Formula & System & Theory & Remark & Result \\
\hline
antipolar Pbca Hf$_{0.5}$Zr$_{0.5}$O$_{2}$ (100) slab in vacuum (6 cation layers) & indexed on a 10.0 × 5.2 × 5.1 Å cell, Hf and Zr in alternate planes, with 2 HF taken up on each face per 27 Å² cell & r2SCAN on r2SCAN+rVV10 geometries & not checked against measurements; the bare film is only metastable & energy change from the bare film (per HF taken up, negative if favorable) -2.405 eV \\
free-standing (101) slab of polar orthorhombic (Pca21) ZrO$_{2}$ with 8 cation layers & polar axis c, with 2 H2O taken up on each face and 1 × (H⁺ taken off on the positive face and H⁺ added on the negative face) per 37 Å² cell & r2SCAN on r2SCAN+rVV10 geometries & not checked against measurements; the bare film is only metastable & energy change from the bare film (per cell, taking up H2O, negative if favorable) -7.804 eV \\
unsupported 6-cation-layer HfO$_{2}$ (100) slab cleaved from the cubic Fm-3m phase & with 1 H2O taken up on each face per 25 Å² cell & HSE06 on r2SCAN+rVV10 geometries & the same calculation in r2SCAN+rVV10 missed its lab check; the film left that phase as it relaxed, and what it became depends on the search; the bare film was held to its symmetry & energy change from the bare film (per H2O taken up, negative if favorable) -4.222 eV \\